| formula | case | method | remark | C 1s BE (vs. E_vac of the adsorbate-free surface, one-point calibration to experiment) [eV] |
|---|---|---|---|---|
| amorphous SiO2 with 4.1 OH groups/nm² | C atom (in C12H14Hf; bonded to H, 2 C and Hf; one of 8 alike) of the adsorbed product of the step O-H* + O-Hf(MeCp)2(OMe)* → (O)2Hf(MeCp)2* + MeOH (earlier: Hf(MeCp)2Me(OMe) binds at O-H and loses Me as CH4), surface coverage 0.69 nm⁻² | PBEsol ΔSCF on r2SCAN+rVV10 geometries | its lab check passed, but had no case like this; one small patch, and a learned potential made the glass; the surface is metastable, as it has a lower form; the product may have lower forms | 290.21 |